Crystal	Symmetry	Case	Functional	Remark	Result
InGaSe (In content 89.6%)	R3m	configurationally random alloy	HSE06	-	calculated VBM–CBM gap 1.19 eV
low-temperature monoclinic BaBiO3	P21/c	(001) surface, ending in O over 2 Ba and, on the other side, ending in 2 O over 2 Bi	r2SCAN	-	surface energy averaged over both terminations 0.78 J m⁻²; mean direction-averaged surface stress (tensile positive) 1.1 N/m
Ag3PO4	C2/c	(10-1) surface, ending in half a plane of Ag over O, from the bulk band edges	r2SCAN	-	electron affinity χ 4.37 eV
BeSeO<sub>3</sub>·H<sub>2</sub>O	P2<sub>1</sub>2<sub>1</sub>2<sub>1</sub>	Ga<sub>Be</sub>, in the growth that favours it most	r²SCAN with HSE06 band edges	further charges may be stable	defect formation enthalpy with the Fermi energy at midgap 1.73 eV
(2 0 1)-oriented Y<sub>2</sub>Au<sub>2</sub>In surface	P4/mbm	outermost layer Au, subsurface Y	r2SCAN	-	out-of-plane displacement of outer gold atoms (positive away from the slab centre) -0.23 Å
double perovskite Ba<sub>2</sub>CaTeO<sub>6</sub>	-	Sb<sub>Te</sub>	HSE06	-	charge-state transition level (0/+) referenced to the VBM 0.63 eV; charge-state transition level (0/+) under the CBM 4.59 eV; charge-state transition level (-/0) referenced to the VBM 0.68 eV; charge-state transition level (-/0) under the CBM 4.54 eV
(1 0 2)-oriented zinc tetracyanoplatinate surface	P4<sub>2</sub>/mcm	outermost layer N (out of CN), subsurface C (out of CN) and CN	r2SCAN	-	energy separation of unfilled surface states below the conduction-band bottom 0.17 eV; direction-averaged surface stress (tensile positive) 0.5 N/m
(1 1 1)-oriented Fe<sub>3</sub>PtN surface	Pm-3m	outermost layer half a layer of N, subsurface Fe<sub>3</sub>Pt	r2SCAN	-	work function Φ 5.30 eV